Crystal	Space group	Method	Result
In₃SBr₇	P3m1	r2SCAN+rVV10 shifted to the HSE06 gap	index of refraction at 589 nm for light polarized perpendicular to the c-axis 2.19; nc(589 nm) 2.15
PdSe8Cl2	Pbca	r2SCAN+rVV10 shifted to the HSE06 gap	refractive index na at 589 nm 3.17; nb(589 nm) 3.12; nc(589 nm) 2.97